Computed values

| crystal | symmetry | case | functional | remark | result | observed |
|---|---|---|---|---|---|---|
| NiPtSb$_{2}$ | P$\bar{3}$m1, no. 164 | - | HSEsol | - | density of states within about 0.2 eV of the Fermi level 0.346 states/eV per atom; mean Fermi velocity 8.578 10⁵ m/s | - |
| HgZnSeTe | R3m, no. 160 | - | DFT-PBEsol | - | lowest optical phonon at the zone centre (negative if imaginary) 20.34 cm⁻¹ | - |
| RuPtP | F-43m | - | DFT-HSE06 | without LO-TO splitting | top optical phonon 326 cm-1 | - |
| MgHgSe$_{2}$ | P3m1, no. 156 | - | DFT-r2SCAN | - | theoretical band gap 0.51 eV | - |
| IrCuZnAl | I$\bar{4}$m2, no. 119 | - | DFT-HSE06 | - | lowest optical phonon at the zone centre (negative if imaginary) 93.51 cm⁻¹ | - |
| Be2SeTe | I-42d | - | PBEsol+D3(BJ) | doubtful | mean electron mass 0.30 m_e | - |
| RbTlSn$_{2}$Cl$_{6}$ | R3, no. 146 | keeping the RbTlPb$_{2}$Cl$_{6}$ lattice | DFT-PBEsol | - | mean distance to the nearest neighbour 2.768 Å; mean distance from the Sn site to its 6 nearest neighbours 2.843 Å | - |
| Cd2La3In | P4/mmm | - | DFT (LDA) | doubtful: the average over energy may be far from the value at the Fermi level itself, and can even change the other way | density of states within about 0.2 eV of the Fermi level 1.339 states/eV per atom | - |
| Ag$_{2}$TiSe$_{3}$ | Imm2, no. 44 | - | DFT-r2SCAN | - | lowest optical phonon at the zone centre (negative if imaginary) 30.77 cm⁻¹; mean electronic relative permittivity 9.036; long-wavelength refractive index (mean over directions) 3.006 | - |
| BeCdZnTe$_{2}$Se | C2, no. 5 | - | PET-OMat-S+D3(BJ) (machine-learned potential) | - | energy of formation -0.40 eV/atom | - |
| SrAl$_{2}$HfO$_{6}$ | R3, no. 146 | - | DFT-PBEsol | - | static permittivity 13.6 | - |
| MnCoZn$_{4}$ | P4/mmm, no. 123 | - | SevenNet-l3i5 (machine-learned potential) | doubtful: it relaxed to a cell whose proportions differ from the given one's by over 8% | shear modulus (Hill average) 17.00 GPa; Young's modulus (Hill average) 48.27 GPa; elastic constant C11 154.6 GPa; elastic constant C12 67.74 GPa; elastic constant C13 88.20 GPa; elastic constant C33 113.5 GPa | - |
| TaTi$_{4}$VC$_{3}$ | P3m1, no. 156 | - | DFT-PBEsol | - | energy of formation -0.61 eV/atom | - |
| Zn$_{2}$SeTe | Pmc2$_{1}$, no. 26 | - | DFT-HSE06 | - | theoretical band gap 2.20 eV | ZnSe0.5Te0.5 (alloy, F-43m): band gap = 2.3 eV |
| Fe$_{2}$Co$_{3}$Mn | P4mm, no. 99 | - | SevenNet-0 (machine-learned potential) | - | lowest optical phonon at the zone centre (negative if imaginary) 110.0 cm⁻¹ | - |
| CuC$_{4}$N$_{2}$H$_{4}$Cl$_{2}$ | C2/m, no. 12 | - | rVV10 | without LO-TO splitting | top optical phonon 3142 cm-1 | - |